{"formula": "C4H20MnN2O10S2", "sg": "P-1", "xc": "r2SCAN+U+rVV10 and HSE06", "band center of the strongest IR absorption [cm⁻¹]": 2916, "intensity of the strongest IR band [km/mol]": 4321, "total integrated IR intensity [km/mol]": 30714, "maximum polar-mode LO frequency ωLO [cm⁻¹]": 3503}
{"formula": "Na2ZnSiO4 (sodium zinc orthosilicate)", "sg": "Pna21", "xc": "r²SCAN", "band center of the strongest IR absorption [cm⁻¹]": 893, "intensity of the strongest IR band [km/mol]": 709, "total integrated IR intensity [km/mol]": 3809, "maximum polar-mode LO frequency ωLO [cm⁻¹]": 997}
{"formula": "Mn4Nb2O9", "sg": "P-3c1", "xc": "r2SCAN+U and HSE06", "band center of the strongest IR absorption [cm⁻¹]": 573, "intensity of the strongest IR band [km/mol]": 4411, "total integrated IR intensity [km/mol]": 14806, "maximum polar-mode LO frequency ωLO [cm⁻¹]": 752}
{"formula": "Co(AsF6)2 (cobalt hexafluoroarsenate)", "sg": "P-1", "xc": "r2SCAN+U+rVV10 and HSE06", "band center of the strongest IR absorption [cm⁻¹]": 600, "intensity of the strongest IR band [km/mol]": 441, "total integrated IR intensity [km/mol]": 3343, "maximum polar-mode LO frequency ωLO [cm⁻¹]": 791}